We ran r2SCAN on MnSi₂ (manganese disilicide) [C2/m] and found that its crystallographic density D_x is 4.93 g/cc, its atomisation energy per atom is 4.31 eV per atom and its total DOS at the Fermi energy is 0.115 per eV per atom. When MnSi2 (tetragonal) is measured, the density is 5.24 g/cm³.